Crystal & Theory & Remark & Result & experimental value \\
\hline
monolayer ZrSe3 on ZrSiSe & r2SCAN+rVV10 with HSE06 band edges & this method failed a lab check: a barrier's change between two contacts, against spectra & electron Schottky barrier 0.402 eV; hole Schottky barrier 0.822 eV & - \\
Pnma PtSi(100) on a P-3m1 CaMg₂As₂(0001) substrate & r2SCAN+rVV10 with HSE06 band edges & this method failed a lab check: a barrier's change between two metals on one substrate & electron Schottky barrier 1.17 eV; hole Schottky barrier 0.668 eV & - \\
ZrSi₂/GaSb(110) Schottky junction & r2SCAN with HSE06 band edges & this method failed a lab check: a barrier's change between two contacts on one III–V crystal; this method failed a lab check: a barrier's change between two nitrides or other such compounds on Si or Ge & electron Schottky barrier 0.340 eV; hole Schottky barrier 0.198 eV & - \\
Mo(110)/LiTaO₃(10−10) stack & r2SCAN+rVV10 with HSE06 band edges & - & electron Schottky barrier 0.931 eV & - \\
P6₃/mmc Mg(0001) on a P6₃/mmc LiO(11-20) substrate, fit 3 & r2SCAN+rVV10 with HSE06 band edges & this method failed a lab check: a barrier's change between two metals on one substrate & electron Schottky barrier 1.52 eV; hole Schottky barrier 2.84 eV & - \\
Fm-3m Th(100) on a P6₃/mmc Na₃As(0001) substrate & r2SCAN+rVV10 with HSE06 band edges & this method failed a lab check: a barrier's change between two metals on one substrate & electron Schottky barrier -0.498 eV; hole Schottky barrier 1.21 eV & - \\
P6/mmm YSi2(10-11) on C2/m Zn2V2O7(110) & r2SCAN+rVV10 with HSE06 band edges & this method failed a lab check: a barrier's change between two metals on one substrate & electron Schottky barrier 0.356 eV; hole Schottky barrier 3.10 eV & - \\
Fm-3m TiN(100) on an I-42d MgSiAs₂(101) substrate, fit 2 & r2SCAN+rVV10 with HSE06 band edges & this method failed a lab check: a barrier's change between two metals on one substrate & electron Schottky barrier 0.913 eV; hole Schottky barrier 0.843 eV & - \\
Pd(111)/LaAlO₃(10−10) stack & r2SCAN+rVV10 with HSE06 band edges & - & electron Schottky barrier 2.70 eV & - \\
P6₃/mmc Zn(0001) on a P-3m1 BaMg₂Bi₂(0001) substrate & r2SCAN+rVV10 with HSE06 band edges & this method failed a lab check: a barrier's change between two metals on one substrate & electron Schottky barrier 0.765 eV & - \\
Ta/CdSe(0001) Schottky junction & r2SCAN with HSE06 band edges & this method failed a lab check: a barrier's change between two contacts on one III–V crystal; this method failed a lab check: a barrier's change between two nitrides or other such compounds on Si or Ge & electron Schottky barrier -0.459 eV; hole Schottky barrier 1.87 eV & - \\
Fm-3m Ag(100) on a F-43m CdSe(100) substrate & r2SCAN+rVV10 with HSE06 band edges & this method failed a lab check: a barrier's change between two metals on one substrate & electron Schottky barrier -0.00370 eV; hole Schottky barrier 1.39 eV & Ag on CdSe: Schottky barrier for electrons 0.43 eV (vacuum-cleaved, photoresponse) \\
I4/m Hf₅Te₄(110) on a P-3m1 La₂O₂S(0001) substrate & r2SCAN+rVV10 with HSE06 band edges & this method failed a lab check: a barrier's change between two metals on one substrate & electron Schottky barrier 0.613 eV; hole Schottky barrier 3.47 eV & - \\
Sb(0001) on La2O3(0001) (A-type sesquioxide structure) & r2SCAN+rVV10 with HSE06 band edges & - & electron Schottky barrier 3.13 eV & - \\
P4₂/mnm IrO₂(100) on a R-3c LaAlO₃(10-14) substrate & r2SCAN+rVV10 with HSE06 band edges & this method failed a lab check: a barrier's change between two metals on one substrate & electron Schottky barrier 2.46 eV; hole Schottky barrier 2.78 eV & - \\
P6/mmm LaCu2(0001) on Fm-3m KF(100), fit 2 & r2SCAN+rVV10 with HSE06 band edges & this method failed a lab check: a barrier's change between two metals on one substrate & electron Schottky barrier 2.96 eV; hole Schottky barrier 5.44 eV & - \\